Calculated properties

## AgBiSnS4 (space group Imma, orthorhombic)
r2SCAN results
r2SCAN E_g w/o SOC: 0.40 eV

## V3CrGa2C2 (space group P3m1, trigonal)
r2SCAN results
Ga 4p orbital occupancy per atom: 2.3
mean energy of the filled gallium 4p states measured from the Fermi level: -3.58 eV
C 2p orbital occupancy per atom: 3.3
mean energy of the filled carbon 2p states measured from the Fermi level: -4.75 eV

## Sr4ZnTi3O12 (space group Im-3m, cubic)
r2SCAN results
K: 158 GPa

## Sc3HfIr4 (space group I4/mmm, tetragonal)
r2SCAN results
interband contribution to ε_2 at 3 eV: 8.4
interband contribution to ε_2 at 5 eV: 18

## TaMoB (space group Cmcm, orthorhombic)
r2SCAN results
modulus of rigidity: 178 GPa
E: 442 GPa
ν: 0.24
density: 12.5 g cm⁻³
K: 287 GPa
universal anisotropy index A^U: 0.03

## Pd7Pt (space group Fm-3m, cubic)
r2SCAN results
elastic modulus c11: 234 GPa
elastic modulus c12: 170 GPa
elastic modulus c44: 80.5 GPa

## Sr5PdAg2 (space group Pbam, orthorhombic)
r2SCAN results
formation energy: -0.3 eV/atom

## LiTlSn2Br6 (space group R3)
r2SCAN+rVV10 results
density-of-states mass of conduction electrons: 0.77 m_e
N_C (300 K): 1.7e+19 cm⁻³
energy separation between the two lowest conduction bands: 0.03 eV
hole effective mass: 0.44 m_e
density of states effective mass of holes: 0.42 m_e
300 K effective density of valence-band states N_V: 6.8e+18 cm⁻³

## PuBi2 (space group Cmcm, orthorhombic)
r2SCAN+rVV10 results
formation energy: -0.6 eV/atom
measured: PuBi2 (phase not stated): formation enthalpy -126 kJ/mol (298 K)

## InSb2S4F (space group C2/m, monoclinic)
r2SCAN+rVV10 results
modulus of rigidity: 18.8 GPa
E: 46.8 GPa
ν: 0.25
density: 4.61 g cm⁻³
K: 24.6 GPa
universal anisotropy index A^U: 3.3

## BaCu2BSe4 (space group I-42m, tetragonal)
r2SCAN results
dip position in the reflection spectrum: 670 nm
reflectance at the dip: 14 %

## Y2Br2Cl (space group C2/m, monoclinic)
r2SCAN+rVV10 results
mean Bader effective charge Q_B of Y: 1.17 e
mean Bader effective charge Q_B of Br: -0.75 e
mean Bader effective charge Q_B of Cl: -0.84 e